[r2SCAN on HSE06 geometries] hafnon (HfO4Si), substitutional Y impurity at the Hf site, charge 0, spin 1/2, about C1 symmetry, nucleus: Si with 4 O at 1.61 to 1.66 Å, 2.91 Å from the atom with the most spin (remark: the defect's images may have set the spin's place): Voronoi spin population of the atom = -0.004 electrons
[DD-PBE0 on HSE06 geometries] HfO2 in Pca2_1, substitutional Si impurity at the Hf site next to a substitutional La impurity at the Hf site, charge 0, spin 1/2, about C1 symmetry, nucleus: Si with 4 O at 1.66 to 1.70 Å, part of the defect, 3.01 Å from the atom with the most spin (remark: a lower, rearranged state exists; the electron may be partly the host's own): Voronoi spin population of the atom = -0.002 electrons
[DD-PBE0 on HSE06 geometries] diamond-cubic Ge in Fd-3m, S on Ge's site next to a vacancy of Ge, at the measured lattice, charge -1, spin 1/2, about Cs symmetry, nucleus: Ge with 4 Ge at 2.45 to 2.49 Å, 4.33 Å from the atom with the most spin, mean of 2 alike (remark: probably depends on the cell's size; sensitive to the k-mesh): Voronoi spin population of the atom = 0.034 electrons
[PBEsol on HSE06 geometries] 4H-CSi in P6_3mc, substitutional Mg impurity at the Si site next to a substitutional F impurity at the C site, 4H polytype, charge 0, spin 1/2, on the hexagonal site of C and the quasi-cubic site of Si, about C1 symmetry, nucleus: F with 2 Si at 1.80 to 2.03 Å and 1 Mg at 2.06 Å, part of the defect, 2.62 Å from the atom with the most spin (remark: this charge is never the stable one): Voronoi spin population of the atom = 0.104 electrons
[HSE06] HfO4Zr in Pc, vacancy on the O sublattice next to a substitutional Sr impurity at the Hf site, polar orthorhombic phase, Hf and Zr in alternate (001) planes, charge +1, spin 1/2, on the O site with 2 Hf and 1 Zr at a mean 2.11 Å, about C1 symmetry, nucleus: Hf with 8 O at 2.05 to 2.83 Å, 2.83 Å from the atom with the most spin (remark: this charge is never the stable one): Voronoi spin population of the atom = -0.008 electrons, l = 1 component of the spin population in the atom's PAW sphere = -0.001 electrons, N_d↑ − N_d↓ in the atom's PAW sphere = -0.007 electrons
[HSE06] hexagonal La2O3 in P-3m1, N on O's site next to Si on La's site, charge +3, spin 1/2, on the O site with 4 La at a mean 2.39 Å, about C1 symmetry, nucleus: La with 7 O at 2.30 to 2.86 Å, 3.63 Å from the atom with the most spin: Voronoi spin population of the atom = 0.003 electrons, l = 1 component of the spin population in the atom's PAW sphere = 0.001 electrons, f-orbital spin population in the atom's PAW sphere = 0.001 electrons
[PBEsol on HSE06 geometries] α-Al2O3 in R-3c, substitutional Bi impurity at the Al site, charge -1, spin 1/2, about C3 symmetry, nucleus: Bi with 3 O at 2.14 Å, part of the defect and with the most spin: Voronoi spin population of the atom = 0.452 electrons
[r2SCAN on HSE06 geometries] low quartz (O2Si), substitutional S impurity at the O site next to a substitutional B impurity at the Si site, charge +2, spin 1/2, about C1 symmetry, nucleus: S with 1 O at 1.58 Å and 1 Si at 2.36 Å, part of the defect and with the most spin: Voronoi spin population of the atom = 0.702 electrons
[HSE06] diamond cubic Si, interstitial Li next to substitutional Au, charge +1, spin 3/2, about C3v symmetry, nucleus: Si with 4 Si at 2.36 Å, 5.96 Å from the atom with the most spin, mean of 6 alike (remark: the ground state is unsure): Voronoi spin population of the atom = 0.033 electrons, spin-up minus spin-down s occupation in the atom's PAW sphere = 0.002 electrons, l = 1 component of the spin population in the atom's PAW sphere = 0.014 electrons, N_d↑ − N_d↓ in the atom's PAW sphere = 0.001 electrons
[DD-PBE0 on HSE06 geometries] β-N4Si3, interstitial Rh, charge 0, spin 1/2, about C1 symmetry, nucleus: Rh with 4 N at 2.38 to 2.58 Å and 2 Si at 2.52 to 2.72 Å, part of the defect and with the most spin: Voronoi spin population of the atom = 0.881 electrons
[r2SCAN on HSE06 geometries] C in Fd-3m, substitutional Ni, charge 0, spin 1, about C3v symmetry, nucleus: Ni with 4 C at 1.76 to 1.77 Å, part of the defect and with the most spin: Voronoi spin population of the atom = 0.779 electrons
[PBEsol on HSE06 geometries] cubic O3Y2, substitutional Ca impurity at the Y site next to a substitutional Ca impurity at the Y site, charge -1, spin 1/2, on the Y site with 6 O at a mean 2.28 Å and the Y site with 6 O at a mean 2.28 Å, about C1 symmetry, nucleus: Y with 6 O at 2.25 to 2.29 Å, 2.29 Å from the atom with the most spin (remark: this charge is never the stable one): Voronoi spin population of the atom = -0.010 electrons
[HSE06] wurtzite GaN, substitutional Mn impurity at the Ga site next to a substitutional Al impurity at the Ga site, charge 0, spin 2, about Cs symmetry, nucleus: Ga with 4 N at 1.94 to 1.95 Å, 3.2 Å from the atom with the most spin, mean of 2 alike: Voronoi spin population of the atom = 0.010 electrons, spin-up minus spin-down s occupation in the atom's PAW sphere = 0.004 electrons, l = 1 component of the spin population in the atom's PAW sphere = 0.007 electrons, N_d↑ − N_d↓ in the atom's PAW sphere = 0.001 electrons
[PBEsol on HSE06 geometries] zinc-blende GeSi, substitutional P impurity at the Si site next to a substitutional P impurity at the Ge site, an ordered alloy, charge +1, spin 1/2, about C3v symmetry, nucleus: Si with 1 P at 2.30 Å and 3 Ge at 2.40 to 2.42 Å, 4.03 Å from the atom with the most spin, mean of 3 alike: Voronoi spin population of the atom = 0.022 electrons
[DD-PBE0 on HSE06 geometries] zinc-blende AsGa, interstitial Fe, charge +1, spin 3/2, about C3v symmetry, nucleus: Ga with 4 As at 2.45 to 2.47 Å, 4.75 Å from the atom with the most spin, mean of 3 alike: Voronoi spin population of the atom = 0.007 electrons
[HSE06] zinc-blende GaP, vacancy on the Ga sublattice next to a substitutional Si impurity at the Ga site, charge 0, spin 1, about Cs symmetry, nucleus: Ga with 4 P at 2.35 to 2.38 Å, 2.35 Å from the atom with the most spin, mean of 2 alike: Voronoi spin population of the atom = 0.011 electrons, spin-up minus spin-down s occupation in the atom's PAW sphere = -0.003 electrons, N_d↑ − N_d↓ in the atom's PAW sphere = 0.010 electrons